r2SCAN-D4//ωB97X-D3(BJ) predicts that the gas-phase reaction CpTa(CO)4 + HBr → TaBr(CO)<sub>4</sub> + C5H6 (remark: the same calculation in ωB97M-V missed its lab check on transition metals' reaction enthalpies) has a reaction enthalpy at 298 K of 76.3 kJ/mol.
r2SCAN-D4//ωB97X-D3(BJ) predicts that the gas-phase protolysis YCp3 + HCl → YCp2Cl + CpH (remark: the same calculation in ωB97M-V missed its lab check on transition metals' reaction enthalpies) has a reaction enthalpy at 298 K of -50.2 kJ/mol.
PW6B95-D3(BJ)//ωB97X-D3(BJ) predicts that the gas-phase abstraction Co(Me-amd)2 + CH3 → Co(CH3NC(CH2)NCH3)(Me-amd) + CH4 (Me-amd: N,N'-dimethylacetamidinate) (remark: the same calculation in ωB97M-V missed its lab check on transition metals' reaction enthalpies; a ground state's spin is unsure) has a reaction enthalpy at 298 K of -35.1 kJ/mol.
ωB97M-V//ωB97X-D3(BJ) gives the bimolecular gas-phase insertion step SiF<sub>2</sub> + Nb(CH<sub>3</sub>)<sub>3</sub>Cl<sub>2</sub> → Nb(SiF<sub>2</sub>CH<sub>3</sub>)(CH<sub>3</sub>)<sub>2</sub>Cl<sub>2</sub> (remark: this method missed its lab check on transition metals' reaction enthalpies) a reaction enthalpy at 298 K of -153.4 kJ/mol, a Gibbs energy of reaction at 100 °C and 1 bar of -85.9 kJ/mol, a Gibbs energy of reaction at 200 °C and 1 bar of -68.0 kJ/mol, a Gibbs energy of reaction at 300 °C and 1 bar of -50.3 kJ/mol and a Gibbs energy of reaction at 400 °C and 1 bar of -32.9 kJ/mol.
ωB97M-V//ωB97X-D3(BJ) gives the gas-phase protolysis Sc(acac)3 + HCl → Sc(acac)2Cl + Hacac (Hacac: acetylacetone (enol), acac: acetylacetonate) (remark: this method missed its lab check on transition metals' reaction enthalpies) a reaction enthalpy at 298 K of 31.1 kJ/mol, a Gibbs energy of reaction at 100 °C and 1 bar of 14.8 kJ/mol, a Gibbs energy of reaction at 200 °C and 1 bar of 10.2 kJ/mol, a Gibbs energy of reaction at 300 °C and 1 bar of 5.9 kJ/mol and a Gibbs energy of reaction at 400 °C and 1 bar of 1.6 kJ/mol.
PBE0-D3(BJ)//ωB97X-D3(BJ) gives the gas-phase protolysis WH2Cp2 + H2O2 → WH(OOH)Cp2 + H2 (remark: the same calculation in ωB97M-V missed its lab check on transition metals' reaction enthalpies) a reaction enthalpy at 298 K of -8.3 kJ/mol.
ωB97M-V//ωB97X-D3(BJ) predicts that the gas-phase protolysis Hf(NH2)F3 + NH3 → Hf(NH2)2F2 + HF (remark: this method missed its lab check on transition metals' reaction enthalpies) has a reaction enthalpy at 298 K of 110.8 kJ/mol, a Gibbs energy of reaction at 100 °C and 1 bar of 113.0 kJ/mol, a Gibbs energy of reaction at 200 °C and 1 bar of 113.1 kJ/mol, a Gibbs energy of reaction at 300 °C and 1 bar of 112.8 kJ/mol and a Gibbs energy of reaction at 400 °C and 1 bar of 112.4 kJ/mol.
PW6B95-D3(BJ)//ωB97X-D3(BJ) gives the gas-phase protolysis MoHCl4 + H2 → MoH2Cl3 + HCl (remark: the same calculation in ωB97M-V missed its lab check on transition metals' reaction enthalpies) a reaction enthalpy at 298 K of 44.4 kJ/mol.